Computed values

[harmonic transition-state theory on r²SCAN+rVV10//rev-vdW-DF2] reaction Ir(MeCp)(cod)* → Ir(cod)* + (MeCp)* on Ir(111) precovered with 3.7 NH per nm², 1.61 nm² cell, cod: 1,5-cyclooctadiene (remark: the same calculation in rev-vdW-DF2 missed its lab check on clean surfaces' barriers; the layer has a lower arrangement that the search missed; the barrier may be too high, as the path starts above the reactants' lowest state; the search may have missed a lower arrangement of the layer; the saddle is mainly another motion than the bond's breaking; may be too fast, as any rise to the separated fragments isn't counted): log10(k1/s⁻¹), forward step, T = 200 °C = -1.9, log10(k1/s⁻¹), forward step, T = 300 °C = 0.7, log10(k1/s⁻¹), forward step, T = 400 °C = 2.5, log10 of the reactive sticking coefficient at 300 °C, neglecting site blocking by the layer = -6.1
[harmonic transition-state theory on r²SCAN+rVV10//rev-vdW-DF2] elementary step HCOOH* → COOH* + H* on EtCp-covered Mo(110) (2.3 EtCp nm⁻²), 1.75 nm² cell (remark: the same calculation in rev-vdW-DF2 missed its lab check on clean surfaces' barriers; the barrier may be far too high, as the path may not begin at the reactant's lowest pose): log10(k1/s⁻¹), forward step, T = 200 °C = 10.9, log10(k1/s⁻¹), forward step, T = 300 °C = 11.3, log10(k1/s⁻¹), forward step, T = 400 °C = 11.7, lg(k_rev/s⁻¹) at 300 °C, site-normalised, unit coverages = 5.6
[harmonic transition-state theory on RPBE//rev-vdW-DF2] reaction N2H4* → 2 NH2* on Rh(211) precovered with 1.7 hfac per nm², 1.78 nm² cell, hfac: hexafluoroacetylacetonate (remark: the layer rearranges into a higher form than its reference, and a lower one may exist; the layer has a lower arrangement that the search missed; the search may have missed a lower arrangement of the layer): log10(k1/s⁻¹), forward step, T = 200 °C = 13.0, log10(k1/s⁻¹), forward step, T = 300 °C = 13.1, log10(k1/s⁻¹), forward step, T = 400 °C = 13.1
[harmonic transition-state theory on r²SCAN+rVV10//rev-vdW-DF2] Me-amd ligand loss from AlH(Me-amd)* to give AlH* and Me-amd* on RuAl(110) with Al/Ru termination, Me-amd: N,N'-dimethylacetamidinate (remark: the same calculation in rev-vdW-DF2 missed its lab check on barriers; only an estimate, as no saddle converged; the slab's lower magnetic state isn't used): log10(k1/s⁻¹), forward step, T = 200 °C = -0.2, log10(k1/s⁻¹), forward step, T = 300 °C = 1.7, log10(k1/s⁻¹), forward step, T = 400 °C = 3.0, lg(k_rev/s⁻¹) at 300 °C, site-normalised, unit coverages = 9.6